Calculated properties

| crystal | symmetry | theory | result |
|---|---|---|---|
| NaC4N3 (NaTCM) | P-1, No. 2 | r²SCAN, of the electrons alone, at long wavelengths | refractive index 1.548; birefringence 0.260 |
| TiGaPo | P4/nmm | r²SCAN+rVV10 | volume 21 Å³/atom |
| RbZr4S8 | I4/m, No. 87 | r²SCAN+rVV10 | spin polarisation of the current, negative for the minority spin 0.0 %; root-mean-square Fermi velocity 3.06 10⁵ m/s; lowest plasma frequency of any direction 0.84 eV; resistivity times mean free path 49.1 10⁻¹⁶ Ω m²; resistivity times mean free path, along the best axis 20.0 10⁻¹⁶ Ω m²; resistivity times mean free path, along the worst axis 180.2 10⁻¹⁶ Ω m² |
| Pt3Sn2Te2 | P-3m1, No. 164 | r²SCAN+rVV10 | volume 22 Å³/atom |
| RuPo2 | Pa-3, No. 205 | r²SCAN | shear modulus 65 GPa; Young's modulus 160 GPa |
| Ti3Mo2Zn | P4/mmm, No. 123 | r²SCAN | magnetic moment 0.0 μB/atom |
| TiMoSn | Cmcm, No. 63 | r²SCAN | formation energy -0.2 eV/atom |
| Hf2Pd2GaBi | P-4m2, No. 115 | r²SCAN | shear modulus 55 GPa; Young's modulus 144 GPa |